Simulation summary

A kink in the [$\bar{1}$11]-oriented step on the (211) surface of Mo in #229 (non-reconstructed (15 5 8) vicinal model, 8.1 Å between kinks, 10.6 Å terraces, Mo site with CN = 9 for r$_{cut}$ = 3.25 Å) was studied in PBEsol, where its outward displacement from the bulk site (normal to the vicinal surface) equals -0.14 Å, its mean change in its bond lengths from the bulk equals -2.0 % and its centre of its occupied d states (relative to the Fermi level) equals -2.18 eV.

Within r2SCAN, the (211) surface plane of CoSi$_2$ in #225 (fluorite structure, 16.3 Å thick slab, relaxed (1×1) surface cell, cleaved between atomic planes 1.08 Å apart, Co/Si-terminated on both sides, Si atom 0.78 Å below the topmost atom) is found to have an outward displacement from the bulk site of 0.08 Å, a lateral displacement from the bulk site of 0.36 Å, a Bader charge of 0.10 e and a shortest Si-Co distance of 2.227 Å.

Within r2SCAN, the (100) surface plane of ZrSi$_2$ in #63 (C49, lattice axes ordered c < a < b, slab 16.6 Å, 1×1 surface cell relaxed, cleavage plane through a shared atomic layer, 1 Zr and 1 Si per cell exposed on one side versus 1 Zr and 3 Si on the other, side exposing 1 Zr and 3 Si per cell, Si site 0.03 Å beneath the top atom) (remark: r2SCAN probably overstates the clean faces' magnetism) is found to have an outward displacement from the bulk site of 0.25 Å, a lateral displacement from the bulk site of 0.46 Å, a Bader charge of -0.32 e, a shortest Si-Si distance of 2.306 Å and an atomic magnetic moment of 0.00 μB.

The (100) surface plane of BP in #216 (18.1 Å slab, relaxed in the 1×1 cell, cut between atomic planes 1.13 Å apart, with P outermost on one side and B on the other, on the side cut with B outermost, for the outermost P atom) was studied in r2SCAN (remark: may depend on the slab's thickness), where its outward displacement from the bulk site equals 0.94 Å, its lateral displacement from the bulk site equals 1.43 Å, its Bader charge equals -0.12 e and its shortest P-B distance equals 1.89 Å.

The (0001) surface plane of VSi$_2$ in #180 (silicon atom 2.15 Å under the top atom of a C40-type slab, 19.0 Å thick, cut across an interlayer gap of 2.11 Å, vanadium and silicon terminating both faces, geometry optimized in a (1×1) cell) was studied in r2SCAN (remark: r2SCAN probably overstates the clean faces' magnetism), where its outward displacement from the bulk site equals 0.01 Å, its lateral displacement from the bulk site equals 0.01 Å, its Bader charge equals -0.42 e, its shortest Si-V distance equals 2.457 Å and its atomic magnetic moment equals 0.02 μB.

Within r2SCAN, the (10-10) surface of BeO in P63mc (wurtzite structure, 18.7 Å slab, relaxed in the 1×1 cell, cut between atomic planes 1.56 Å apart, with Be and O outermost on both sides, for the O atom 2.32 Å below the outermost atom) is found to have an outward displacement from the bulk site of -0.04 Å, a lateral displacement from the bulk site of 0.01 Å, a Bader charge of -1.73 e and a shortest O-Be distance of 1.605 Å.